DFT results

monoclinic Cd4ZnSe3S2 (Cm) by PET-OMAD-S (machine-learned potential) -> bulk modulus B_0 56 GPa
orthorhombic CsRbBa2I6 (Pmn21) by PET-MAD-S 1.6 (machine-learned potential) -> bulk modulus B_0 12 GPa
trigonal Co9Pd5 (P3m1) by EAM (force field) -> bulk modulus B_0 178 GPa
triclinic Cs8Mg4SbAs3I4 (P1) by PET-OMAD-S (machine-learned potential) -> bulk modulus B_0 12 GPa
orthorhombic PtCu4 (Immm) by MACE-MPA-0 (machine-learned potential) -> bulk modulus B_0 156 GPa
triclinic MoWO6 (P-1) by PET-OMat-S (machine-learned potential) -> bulk modulus B_0 47 GPa
monoclinic PtPdNi2SiGe3 (Pm) by PET-OMat-S (machine-learned potential) -> bulk modulus B_0 136 GPa
Co3Tc (Pm-3m) by PBE -> bulk modulus B_0 253 GPa